Computed values

Zn3MgSe2Te2 [No. 156] was studied in HSE06, where its average volume per atom equals 27.1 Å³/atom.
Within PET-OMAD-S (machine-learned potential), Sr2BrCl3 [No. 115] is found to have an isotropic shear modulus μ (Hill approximation) of 12.20 GPa, a Young's modulus (Voigt–Reuss–Hill average) of 32.84 GPa, a maximum zone-centre phonon frequency ω_max of the modelled cell of 183.7 cm-1, an enthalpy of mixing ΔH_mix from the Fm-3m end members SrCl2 and SrBr2 of 10.88 meV/atom, a Poisson's ratio from the Hill-averaged bulk and shear moduli of 0.345 and an aggregate compressional wave velocity VP of 3.852 km/s.
MgAl2O4 [Imma] was studied in PET-OMAD-S (machine-learned potential), where its isotropic average of the lattice thermal conductivity tensor at 300 K equals 43.20 W m-1 K-1 and its mean κ_lat of the monoisotopic crystal at T = 300 K equals 44.03 W m-1 K-1. In the lab, MgAl2O4 (Fd-3m) shows a thermal conductivity of 15 W/(m K) (ceramic).
Within HLE17, L12 Pt3Mn [No. 221] (+0.8% biaxial strain in the (110) plane) is found to have an average DOS within approximately ±0.2 eV of the Fermi level of 0.865 states/eV per atom, a mean Fermi speed of 4.068 10⁵ m/s, a spin polarization near the Fermi level of -12.19 % and a maximum atom-resolved spin moment of 4.324 μ_B. Measurements on unstrained Pt3Mn (Pm-3m) find an ordered moment of 3.72 μB (for Mn, Mn site, incompletely ordered alloy, polarized neutron diffraction).
In6N2P3As [No. 156] was studied in HSE06, where its E_f equals -0.01 eV/atom.
HgCd3S4 [No. 215] was studied in PET-MAD-S 1.6 (machine-learned potential), where its average volume per atom equals 25.6 Å³/atom.
Al6NbTi [No. 12] was studied in HSE06 (remark: doubtful: it includes the strain energy of another functional's geometry), where its E_f equals -0.48 eV/atom.
Within PET-MAD-S 1.6 (machine-learned potential), GaTl2AgF6 [No. 164] is found to have an average volume per atom of 18.2 Å³/atom.